First-principles data

[HSEsol] MoAl [Fd-3m], (110) surface, 4.4 Å film (remark: doubtful: it includes the strain energy of another functional's geometry): surface energy = 2.49 J/m^2
[HSE06] Pd2 Sn3 Y3(10-10) surface [P-62m], 19.6 Å thick (remark: doubtful: it includes the strain energy of another functional's geometry): surface energy = 1.32 J/m^2
[r2SCAN+D3(BJ)-ATM] Ba1 O4 S1(100) surface [Pnma], 4.4 Å thick: surface energy = 0.54 J/m^2
[r2SCAN] Pt2 Si2 Ti1 Zr1(11-20) surface [R3m], 4.2 Å thick: surface energy = 2.06 J/m^2
[HISS] Ba1 Ge1 Pd1(110) surface [P2_13], 14.3 Å thick (remark: doubtful: it includes the strain energy of another functional's geometry): surface energy = 0.80 J/m^2
[vdW-DF3-opt1] Hg2 O1 Rb4(110) surface [C2/m], 12.3 Å thick (remark: doubtful: it includes the strain energy of another functional's geometry): surface energy = 0.20 J/m^2
[rev-vdW-DF2] Ag2SnSTe2 [Cmc21], (100) surface, 13.2 Å film (remark: doubtful: it includes the strain energy of another functional's geometry): surface energy = 0.21 J/m^2
[LDA] TiV2Si6 [C222], (001) surface, 19.1 Å film (remark: doubtful: it includes the strain energy of another functional's geometry): surface energy = 2.54 J/m^2